Calculated properties

hybrid DFT (HSE06) run on β-silicon nitride, Hf incorporated on the Si sublattice neighboring a Si-on-N antisite (remark: Hf_Si–Si_N(+4) may not be converged) finished: binding energy (positive if they attract) (Hf_Si(0) + Si_N(+2) + 2 h⁺ → Hf_Si–Si_N(+4)) = 3.46 eV
r²SCAN with HSE06 band edges run on CsOH·2H₂O (space group Pca2₁), Cl incorporated on the O sublattice, Wyckoff site 4a, x = 0.2, y = 0.19, z = 0.69 finished: transition level above valence band (+1/-1) = 4.58 eV, transition level below conduction band (+1/-1) = 1.85 eV
r²SCAN+U run on ferropseudobrookite (iron dititanate), (100) face, outermost layer FeTi₂O₅, subsurface FeTi₂O₅, from the bulk band edges finished: ionization energy = 5.29 eV
r²SCAN+rVV10 with HSE06 band edges run on lanthanum sesquisulfide (La₂S₃) (space group Pnma), Sm incorporated on the La sublattice, on the 4c site with fractional coordinates (0.26, 0.25, 0.96) (remark: 4f levels left out) finished: transition level above valence band (+1/0) = 0.13 eV, transition level below conduction band (+1/0) = 1.59 eV
DFT (r2SCAN) run on CaMg₂Ni₉ (space group R-3m), (0001) face, outermost layer a half-occupied layer of Ni, subsurface Mg finished: work function = 3.53 eV
DFT (r2SCAN) run on scheelite-type potassium pertechnetate, self-localized electron finished: trapping energy = 0.62 eV, level below conduction band = 1.52 eV, distortion energy = 0.90 eV, hopping barrier = 0.24 eV
PBE0 run on alpha-quartz silicon dioxide (space group P3₂21), B incorporated on the Si sublattice neighboring F incorporated on the O sublattice finished: binding energy (positive if they attract) (B_Si(-1) + F_O(+1) → B_Si–F_O(0)) = 3.21 eV
hybrid DFT (HSE06) run on Pb4Zr3TiO12 (space group P1), Gd on Pb's site, site 1a at 0 0 0 (remark: further charges may be stable; 4f levels left out) finished: transition level above valence band (+1/0) = 3.19 eV, transition level below conduction band (+1/0) = 0.78 eV
r²SCAN+rVV10 run on Mg₄MnSeTe₄ (space group I-4), (110) face, outermost layer a half-occupied layer of Mn, subsurface Te, from the bulk band edges finished: ionization energy = 6.86 eV
hybrid DFT (HSE06) run on As₄Cd₂GeSi (space group I-4), (001) face, outermost layer a half-occupied layer of As, subsurface CdSi, from the bulk band edges finished: electron affinity = 4.43 eV
hybrid DFT (HSE06) run on Sr3B2S6 (space group C2/c), Nd on Sr's site, site 8f at 0.16 0.49 0.59 (remark: further charges may be stable; 4f levels left out) finished: transition level above valence band (+1/0) = 2.71 eV, transition level below conduction band (+1/0) = 0.59 eV
DFT (r2SCAN) run on BiO₈V₂Y (space group I-4m2), neutral vacant vanadium site, 2b site (0, 0, 0.5), under V-rich conditions finished: unrelaxed formation energy = 16.76 eV, change of net moment = 1 μB